Simulation summary

With RPBE on r²SCAN geometries, we obtain for vacancy-mediated migration of W in hexagonal HfB2 (hafnium boride) in P6/mmm (Hf sublattice, paired with V_Hf, rich limits at the elemental references or the onset of spontaneous vacancy formation, other compounds not considered) (remark: the same calculation in r2SCAN missed its lab check; may not be converged with the cell's size; a lower path may be missing; diffusion in real samples may be far faster) an activation energy of diffusion with equilibrium vacancies, Hf-rich of 10.47 eV and an activation energy of diffusion with equilibrium vacancies, B-rich of 7.53 eV.
With RPBE on r²SCAN geometries, we obtain for vacancy-mediated migration of Pt in hexagonal Os in P6_3/mmc (occupying the Os lattice site, associated with a missing Os atom) (remark: the same calculation in r2SCAN missed its lab check on differences between solutes) an activation energy of diffusion with equilibrium vacancies of 5.69 eV and a diffusion activation energy at constant vacancy concentration of 2.62 eV.
With RPBE on r²SCAN geometries, we obtain for vacancy-mediated migration of Ru in orthorhombic TiSi2 (titanium silicide) in Cmcm (on the Ti site, paired with a V_Ti, axes a < c < b, rich limits from the pure elements or spontaneous vacancy formation, competing phases ignored) (remark: the same calculation in r2SCAN missed its lab check; an upper bound; diffusion in real samples may be far faster) an activation energy of diffusion with equilibrium vacancies, Ti-rich of 6.31 eV and an activation energy of diffusion with equilibrium vacancies, Si-rich of 4.93 eV.
Calculations on vacancy-mediated migration of Bi in hexagonal V2AlC (vanadium aluminum carbide) in P6_3/mmc (occupying the Al lattice site, associated with a missing Al atom) with RPBE on r²SCAN geometries (remark: the same calculation in r2SCAN missed its lab check; may not be converged with the cell's size; diffusion in real samples may be far faster) yield a diffusion activation energy at the equilibrium vacancy concentration, bulk Al reference of 2.89 eV.
With RPBE on r²SCAN geometries, we obtain for Ni migration by the vacancy mechanism in NbAl3 in I4/mmm (on Al's site, paired with a vacancy of Al, rich limits set by the pure elements or spontaneous vacancies, ignoring other compounds) (remark: the same calculation in r2SCAN missed its lab check; diffusion in real samples may be far faster) an activation energy of diffusion with equilibrium vacancies, Nb-rich of 3.38 eV and an activation energy of diffusion with equilibrium vacancies, Al-rich of 3.94 eV.
Calculations on vacancy-mediated migration of Ti in orthorhombic Mo2C (molybdenum carbide) in Pbcn (on the Mo site, paired with a V_Mo, axes a < c < b, rich limits from the pure elements or spontaneous vacancy formation, competing phases ignored) with RPBE on r²SCAN geometries (remark: the same calculation in r2SCAN missed its lab check; diffusion in real samples may be far faster) yield an activation energy of diffusion with equilibrium vacancies, Mo-rich of 5.05 eV and an activation energy of diffusion with equilibrium vacancies, C-rich of 4.78 eV.
With optB86b-vdW on r²SCAN geometries, we obtain for vacancy-mediated migration of Ir in tetragonal TiAlN2 (titanium aluminum nitride) in I4_1/amd (ordered-alloy cell, substitutional defect at N as a complex with a N monovacancy) (remark: the same calculation in r2SCAN missed its lab check; diffusion in real samples may be far faster) an activation energy for diffusion including the vacancy formation energy relative to N2 of 6.35 eV.
With PBEsol on r²SCAN geometries, we obtain for vacancy-mediated migration of Ca in tetragonal IrO2 (iridium oxide) in P4_2/mnm (Ir sublattice, paired with V_Ir, rich limits at the elemental references or the onset of spontaneous vacancy formation, other compounds not considered) (remark: the same calculation in r2SCAN missed its lab check; a structure wasn't relaxed in its final electronic state; diffusion in real samples may be far faster) an activation energy of diffusion with equilibrium vacancies, Ir-rich of 7.47 eV and an activation energy of diffusion with equilibrium vacancies, O-rich of 4.81 eV.
With RPBE on r²SCAN geometries, we obtain for Sn migration by the vacancy mechanism in ScAl in Pm-3m (starting from Sn on Sc's site and a vacancy of Sc, whose lowest pair has Sn moved to Al's site, rich limits set by the pure elements or spontaneous vacancies, ignoring other compounds) (remark: the same calculation in r2SCAN missed its lab check; the whole cell distorts, so it may depend on the cell's size; may not be converged with the cell's size; an upper bound; diffusion in real samples may be far faster) an activation energy of diffusion with equilibrium vacancies, Sc-rich of 1.85 eV and an activation energy of diffusion with equilibrium vacancies, Al-rich of 0.99 eV.
With r2SCAN, we obtain for vacancy-mediated migration of Hf in trigonal V2N (vanadium nitride) in P-31m (substitutional on the V site, paired with a V vacancy, chemical potentials limited by the elemental phases or spontaneous vacancy formation, competing compounds neglected) (remark: this method missed its lab check; diffusion in real samples may be far faster) an activation energy of diffusion with equilibrium vacancies, V-rich of 5.14 eV and an activation energy of diffusion with equilibrium vacancies, N-rich of 3.50 eV.
Calculations on vacancy-mediated migration of Re in hexagonal Zr in P6_3/mmc (occupying the Zr lattice site, associated with a missing Zr atom) with optB86b-vdW on r²SCAN geometries (remark: the same calculation in r2SCAN missed its lab check on differences between solutes) yield an activation energy of diffusion with equilibrium vacancies of 2.90 eV and a diffusion activation energy at constant vacancy concentration of 0.73 eV.
Calculations on vacancy-mediated migration of Sc in trigonal Ni2Al3 intermetallic in P-3m1 (Al sublattice, paired with V_Al, rich limits at the elemental references or the onset of spontaneous vacancy formation, other compounds not considered) with r2SCAN (remark: this method missed its lab check; an upper bound; diffusion in real samples may be far faster) yield an activation energy of diffusion with equilibrium vacancies, Ni-rich of 2.83 eV and an activation energy of diffusion with equilibrium vacancies, Al-rich of 3.89 eV.
Calculations on Nb migration by the vacancy mechanism in Ru2Al3 in I4/mmm (starting from Nb on Ru's site and a vacancy of Ru, whose lowest pair has Nb moved to Al's site, rich limits set by the pure elements or spontaneous vacancies, ignoring other compounds) with r2SCAN (remark: this method missed its lab check; an upper bound; diffusion in real samples may be far faster) yield an activation energy of diffusion with equilibrium vacancies, Ru-rich of 5.56 eV and an activation energy of diffusion with equilibrium vacancies, Al-rich of 3.65 eV.
With RPBE on r²SCAN geometries, we obtain for vacancy-mediated migration of Na in orthorhombic IrSi (iridium silicide) in Pnma (Si sublattice, paired with V_Si, lattice parameters b < a < c, rich limits at the elemental references or the onset of spontaneous vacancy formation, other compounds not considered) (remark: the same calculation in r2SCAN missed its lab check; may not be converged with the cell's size; an upper bound; diffusion in real samples may be far faster) an activation energy of diffusion with equilibrium vacancies, Ir-rich of 2.63 eV and an activation energy of diffusion with equilibrium vacancies, Si-rich of 3.95 eV.
With PBEsol on r²SCAN geometries, we obtain for vacancy-mediated migration of Cd in hexagonal TaSi2 (tantalum silicide) in P6_222 (Si sublattice, paired with V_Si, rich limits at the elemental references or the onset of spontaneous vacancy formation, other compounds not considered) (remark: the same calculation in r2SCAN missed its lab check; diffusion in real samples may be far faster) an activation energy of diffusion with equilibrium vacancies, Ta-rich of 2.26 eV and an activation energy of diffusion with equilibrium vacancies, Si-rich of 3.13 eV.
Calculations on vacancy-mediated migration of Na in cubic TaC (tantalum carbide) in Fm-3m (Ta sublattice, paired with V_Ta, rich limits at the elemental references or the onset of spontaneous vacancy formation, other compounds not considered) with PBEsol on r²SCAN geometries (remark: the same calculation in r2SCAN missed its lab check; diffusion in real samples may be far faster) yield an activation energy of diffusion with equilibrium vacancies, Ta-rich of 8.92 eV and an activation energy of diffusion with equilibrium vacancies, C-rich of 8.49 eV.
Calculations on vacancy-mediated migration of Ir in cubic HfN (hafnium nitride) in Fm-3m (Hf sublattice, paired with V_Hf, rich limits at the elemental references or the onset of spontaneous vacancy formation, other compounds not considered) with r2SCAN (remark: this method missed its lab check; diffusion in real samples may be far faster) yield an activation energy of diffusion with equilibrium vacancies, Hf-rich of 3.64 eV and an activation energy of diffusion with equilibrium vacancies, N-rich of 2.76 eV.
With RPBE on r²SCAN geometries, we obtain for vacancy-mediated migration of Sn in cubic HfC (hafnium carbide) in Fm-3m (Hf sublattice, paired with V_Hf, rich limits at the elemental references or the onset of spontaneous vacancy formation, other compounds not considered) (remark: the same calculation in r2SCAN missed its lab check; a lower resting form isn't counted; a lower path may be missing; diffusion in real samples may be far faster) an activation energy of diffusion with equilibrium vacancies, Hf-rich of 11.30 eV and an activation energy of diffusion with equilibrium vacancies, C-rich of 10.18 eV.
Calculations on vacancy-mediated migration of Re in hexagonal TaN (tantalum nitride) in P-62m (Ta sublattice, paired with V_Ta, rich limits at the elemental references or the onset of spontaneous vacancy formation, other compounds not considered) with r2SCAN (remark: this method missed its lab check; may not be converged with the cell's size; diffusion in real samples may be far faster) yield an activation energy of diffusion with equilibrium vacancies, Ta-rich of 6.09 eV and an activation energy of diffusion with equilibrium vacancies, N-rich of 3.39 eV.
Calculations on vacancy-mediated migration of vanadium in cubic NiAl intermetallic in Pm-3m (Ni sublattice, paired with V_Ni, rich limits at the elemental references or the onset of spontaneous vacancy formation, other compounds not considered) with PBEsol on r²SCAN geometries (remark: the same calculation in r2SCAN missed its lab check; an upper bound; diffusion in real samples may be far faster) yield an activation energy of diffusion with equilibrium vacancies, Ni-rich of 3.74 eV and an activation energy of diffusion with equilibrium vacancies, Al-rich of 2.62 eV.
With r2SCAN, we obtain for Ga migration by the vacancy mechanism in Hf in P63/mmc (on Hf's site, paired with a vacancy of Hf) (remark: this method missed its lab check on differences between solutes) an activation energy of diffusion with equilibrium vacancies of 3.36 eV and a diffusion activation energy at constant vacancy concentration of 0.84 eV.
With RPBE on r²SCAN geometries, we obtain for vacancy-mediated migration of Ir in cubic ZrC (zirconium carbide) in Fm-3m (C sublattice, paired with V_C, rich limits at the elemental references or the onset of spontaneous vacancy formation, other compounds not considered) (remark: the same calculation in r2SCAN missed its lab check; diffusion in real samples may be far faster) an activation energy of diffusion with equilibrium vacancies, Zr-rich of 2.07 eV and an activation energy of diffusion with equilibrium vacancies, C-rich of 2.95 eV.
Calculations on Mo vacancy hopping in cubic Mo3Si (molybdenum silicide) in Pm-3n (self-diffusion, X-rich limits taken at the pure elements or where vacancies form spontaneously, without other compounds of the system) with optB86b-vdW on r²SCAN geometries (remark: the same calculation in r2SCAN missed its lab check; an upper bound; diffusion in real samples may be far faster) yield an activation energy of diffusion with equilibrium vacancies, Mo-rich of 5.20 eV and an activation energy of diffusion with equilibrium vacancies, Si-rich of 4.79 eV.
With optB86b-vdW on r²SCAN geometries, we obtain for vacancy-mediated migration of In in cubic Ni3Si (nickel silicide) in Pm-3m (from In_Ni plus V_Ni, ground-state pair has In moved to the Si sublattice, rich-limit chemical potentials from the elements or vanishing vacancy formation energy, competing compounds neglected) (remark: the same calculation in r2SCAN missed its lab check; an upper bound; diffusion in real samples may be far faster) an activation energy of diffusion with equilibrium vacancies, Ni-rich of 2.21 eV and an activation energy of diffusion with equilibrium vacancies, Si-rich of 1.60 eV.